Calculated properties

We ran ωB97X-D3(BJ) on the reactant complex of the gas-phase ligand exchange Ir(EtCp)(CO)2 + AlH3 → IrH(CO)2 + AlH2(EtCp) (singlet) and found that its entropy at 298 K and 1 bar relative to the separated reactants is -157.5 J/(mol K), its Ir-Al distance (additional bond between the two reactants) is 2.65 Å, its Ir-Al Mayer bond order (additional bond between the two reactants) is 0.47 and its total Hirshfeld charge on the first reactant's atoms is 0.42 e.
We ran ωB97X-D3(BJ) on the product complex of the gas-phase ligand exchange CoCl2 + Al(N(CH3)2)3 → Co(N(CH3)2)Cl + Al(N(CH3)2)2Cl (spin multiplicity 4) and found that its entropy at 298 K and 1 bar relative to the separated reactants is -170.8 J/(mol K), its Co-N distance (additional bond between the two reactants) is 2.00 Å, its Co-N Mayer bond order (additional bond between the two reactants) is 0.58, its total Hirshfeld charge on the first reactant's atoms is -0.20 e and its net spin population on the first reactant's atoms is 2.75.
When the reactant complex of the gas-phase protolysis WBr4F + HF → WBr3F2 + HBr (doublet) is calculated with ωB97X-D3(BJ), the entropy at 298 K and 1 bar relative to the separated reactants is -123.6 J/(mol K), the total Hirshfeld charge on the first reactant's atoms is -0.12 e and the net spin population on the first reactant's atoms is 0.99.